gaseous BH(tBu)2⁺, doublet, cation of: bis(tert-butyl)borane; ωB97X-D3(BJ); center-to-ligand B-H separation: 1.188 Å; minimum center–ligand bond length r(B–C): 1.556 Å; longest centre–ligand distance r_max(B–C): 1.795 Å; C–B–C angle: 125 degrees; min ∠C-B-H: 106 degrees; largest angle subtended at B by C and H: 127 degrees